attack of H<sub>2</sub>O<sub>2</sub> on the oxidized tantalum nitride surface model TaO(OH)<sub>2</sub>-NHTaO(OH)<sub>2</sub> in water that cleaves Ta–N and leaves O–O intact, 3 additional explicit waters, etchant concentration 1 mol/L, via initial coordination of the entering group to the metal | PBE0-D3(BJ)/SMD//B3LYP-D4 (remark: this method missed its lab check; no saddle was found, so a constrained structure stands in for it; includes the metal's uptake of water; the metal may hold too few waters; forms with a further bridge, which can be much lower, were left out) | G(TS3, Ta-N breaking) − ΣG(isolated reactants) at 25 °C: -51.7 kJ mol⁻¹
aqueous cleavage of the Si-O bond of SiF-O at a corner of the cage Si4O6, whose other corners bear H (a cluster model of SiO2) by water, in neat water with 3 additional explicit waters, associative route | ωB97M-V/SMD//B3LYP-D4 (remark: this method missed its lab check; in ωB97M-V/SMD it lies below a neighboring minimum, so is no barrier from that side) | free energy of the third transition state (Si-O bond breaking with hydrogen transfer) with respect to the isolated reactants at 25 °C: 16.9 kJ mol⁻¹
the aqueous cleavage of the Si-N bond of Si(NHSiH3)3-NH2 (a cluster model of silicon nitride) by water (helped by H2SO4), 3 further explicit waters, etchant at 1 mol/L, its parts already together, associative path | PBE0-D3(BJ)/SMD//B3LYP-D4 (remark: this method missed its lab check; in ωB97M-V/SMD it lies below a neighboring minimum, so is no barrier from that side) | Gibbs free energy of TS3 (H transfer) relative to the separated reactants at 25 °C: -12.2 kJ mol⁻¹
neutral Si–N hydrolysis of Si(NHSiH<sub>3</sub>)(NH<sub>2</sub>)<sub>2</sub>-NHSiH<sub>3</sub> (Si3N4 cluster model) in water, in neat water with 3 additional explicit waters, associative route | ωB97M-V/C-PCM//B3LYP-D4 (remark: this method missed its lab check; in ωB97M-V/SMD it lies below a neighboring minimum, so is no barrier from that side) | Gibbs free energy of TS3 (H transfer) relative to the separated reactants at 25 °C: 42.7 kJ mol⁻¹ | Gibbs free energy change at 25 °C on going from the separated reactants to transition state 4 (breaking of the Si-N bond): 31.0 kJ mol⁻¹
Si-N cleavage reaction in silicon nitride wet etching by aqueous OH⁻ (model cluster Si(NHSiH<sub>3</sub>)<sub>2</sub>(OH)-NHSiH<sub>3</sub>), 3 additional explicit water molecules, 1 M etchant, associative mechanism | PBE0-D3(BJ)/SMD//B3LYP-D4 (remark: this method missed its lab check; in ωB97M-V/SMD it lies below a neighboring minimum, so is no barrier from that side) | G(TS3, Si-N breaking) − ΣG(isolated reactants) at 25 °C: 50.0 kJ mol⁻¹
Si–Si bond scission by HF<sub>2</sub>⁻ in water for the silicon model cluster SiH<sub>2</sub>F–SiH<sub>3</sub>, 3 additional explicit water molecules, 1 M etchant, associative mechanism | LC-ωPBE-D3(BJ)/SMD//B3LYP-D4 (remark: this method missed its lab check; in ωB97M-V/SMD it lies below a neighboring minimum, so is no barrier from that side) | free energy of the third transition state (Si–F bond forming, hydrogen transfer) with respect to the isolated reactants at 25 °C: 82.5 kJ mol⁻¹ | ΔG(TS4) vs. separated reactants (2 H transfers, 25 °C): 56.7 kJ mol⁻¹
the aqueous cleavage of the Si-N bond of Si(NH2)F2-N(SiH3)2 (a cluster model of silicon nitride) by F⁻, 3 further explicit waters, etchant at 1 mol/L, associative path | r2SCAN-D4/SMD//B3LYP-D4 (remark: this method missed its lab check; in ωB97M-V/SMD it lies below a neighboring minimum, so is no barrier from that side) | Gibbs free energy of TS3 (H transfer) relative to the separated reactants at 25 °C: 2.3 kJ mol⁻¹
aqueous cleavage of the Si-O bond of Si(OSiH3)F2-OSiH3 (a cluster model of SiO2) by water (helped by NH4⁺), 3 additional explicit water molecules, 1 M etchant, associative mechanism | LC-ωPBE-D3(BJ)/SMD//B3LYP-D4 (remark: this method missed its lab check; in ωB97M-V/SMD it lies below a neighboring minimum, so is no barrier from that side) | Gibbs free energy of TS3 (H transfer) relative to the separated reactants at 25 °C: 49.5 kJ mol⁻¹
Si–N bond cleavage by HF together with H<sub>3</sub>O⁺ in the silicon nitride cluster model Si(NH<sub>2</sub>)<sub>2</sub>F-NHSiH<sub>3</sub> in aqueous solution, 3 additional explicit water molecules, 1 M preassociated etchant, associative pathway | ωB97M-V/SMD//B3LYP-D4 (remark: this method missed its lab check; in ωB97M-V/SMD it lies below a neighboring minimum, so is no barrier from that side) | Gibbs free energy of TS3 (H transfer) relative to the separated reactants at 25 °C: -104.3 kJ mol⁻¹
hydrolytic scission by liquid water of the silicon–nitrogen bond in SiH<sub>3</sub>-NHSiH<sub>3</sub> (a cluster representing hydrogen-rich nitride or polysilazane), in neat water with 3 additional explicit waters, associative route | PBE0-D3(BJ)/SMD//B3LYP-D4 (remark: this method missed its lab check; a structure keeps a stray imaginary mode) | Gibbs energy of the third transition state relative to the separated reactants (Si-N breaks and Si-O breaks, 25 °C): 90.0 kJ/mol
Si-N cleavage reaction in silicon nitride wet etching by aqueous OH⁻ (model cluster Si(NHSiH<sub>3</sub>)<sub>3</sub>-NH<sub>2</sub>), 3 additional explicit water molecules, 1 M etchant, associative mechanism | r2SCAN-D4/SMD//B3LYP-D4 (remark: this method missed its lab check; in ωB97M-V/SMD it lies below a neighboring minimum, so is no barrier from that side) | free energy of the third transition state (Si-N bond breaking with hydrogen transfer) with respect to the isolated reactants at 25 °C: 2.6 kJ mol⁻¹
Si–N bond cleavage by HF together with H<sub>3</sub>O⁺ in the silicon nitride cluster model Si(NHSiH<sub>3</sub>)<sub>2</sub>F-NHSiH<sub>3</sub> in aqueous solution, 3 additional explicit water molecules, 1 M preassociated etchant, associative pathway | r2SCAN-D4/SMD//B3LYP-D4 (remark: this method missed its lab check) | Gibbs energy of the third activated complex (Si-O bond forming) minus the summed Gibbs energies of the individual reactants at 25 °C: -8.7 kJ mol⁻¹ | ΔG(INT4) vs. separated reactants (adduct, 25 °C): -48.6 kJ mol⁻¹ | Gibbs energy change from the separated reactants to the fifth intermediate (adduct) at 25 °C: -36.5 kJ mol⁻¹ | free energy at 25 °C of the 5th transition state, with 2 H transfers, taking the separated reactants as zero: -33.3 kJ mol⁻¹ | Gibbs free energy change ΔG from the free reactants to the 6th intermediate (adduct) at 25 °C: -75.3 kJ mol⁻¹ | free-energy change at 25 °C on going from the separated reactants to the sixth transition state (cleavage of the Si-N bond): -39.7 kJ mol⁻¹
the aqueous cleavage of the Si-H bond of Si(SiH3)(SnH3)(OH)-H (a cluster model of SiGeSn) by OH⁻, 3 further explicit waters, etchant at 1 mol/L, associative path | r2SCAN-D4/SMD//B3LYP-D4 (remark: this method missed its lab check; in ωB97M-V/SMD it lies below a neighboring minimum, so is no barrier from that side) | Gibbs free energy of TS3 (H transfer) relative to the separated reactants at 25 °C: 2.7 kJ mol⁻¹
the aqueous cleavage of the Si-N bond of Si(NH2)3-NHSiH3 (a cluster model of silicon nitride) by F⁻ with NH4⁺, 3 further explicit waters, etchant at 1 mol/L, its parts already together, associative path | ωB97M-V/SMD//B3LYP-D4 (remark: this method missed its lab check; in ωB97M-V/SMD it lies below a neighboring minimum, so is no barrier from that side) | G(TS3, Si-N breaking) − ΣG(isolated reactants) at 25 °C: 22.6 kJ mol⁻¹
aqueous-phase scission of the silicon–oxygen bond in SiF<sub>3</sub>-OSi(OH)<sub>3</sub> (a molecular model for SiO<sub>2</sub>) by NH<sub>3</sub>, 3 additional explicit water molecules, 1 M etchant, associative mechanism | PBE0-D3(BJ)/SMD//B3LYP-D4 (remark: this method missed its lab check; in ωB97M-V/SMD it lies below a neighboring minimum, so is no barrier from that side) | G<sub>rel</sub> of the 3rd TS (2 H transfers, T = 25 °C, separated reactants as reference): 9.9 kJ mol⁻¹ | ΔG(TS4) vs. separated reactants (H transfer, 25 °C): 9.6 kJ mol⁻¹
nucleophilic cleavage by F⁻ of the Si–N bond in the Si(NH<sub>2</sub>)F<sub>2</sub>-NH<sub>2</sub> cluster model of Si3N4 in aqueous media, 3 additional explicit water molecules, 1 M etchant, associative mechanism | ωB97M-V/SMD//B3LYP-D4 (remark: this method missed its lab check; in ωB97M-V/SMD it lies below a neighboring minimum, so is no barrier from that side) | G<sub>rel</sub> of the 3rd TS (2 H transfers, T = 25 °C, separated reactants as reference): 26.1 kJ mol⁻¹
the aqueous cleavage of the Si-N bond of SiH2(NH2)-NHSiH3 (a cluster model of hydrogen-rich nitride or polysilazane) by HF, 3 further explicit waters, etchant at 1 mol/L, associative path | ωB97M-V/C-PCM//B3LYP-D4 (remark: this method missed its lab check; in ωB97M-V/SMD it lies below a neighboring minimum, so is no barrier from that side) | G(TS3, Si-N breaking) − ΣG(isolated reactants) at 25 °C: -39.1 kJ mol⁻¹